Within revPBE, AlSc2YN4 [I-4m2] (remark: doubtful: it includes the strain energy of another functional's geometry) is found to have an energy of mixing ΔE_mix (reference states: YSc3N4 and YAl3N4, both in space group I4/mmm) of 69.39 meV per atom.